DFT results

- GeMgO2 [No. 12]: r2SCAN electron effective mass 0.72 m_e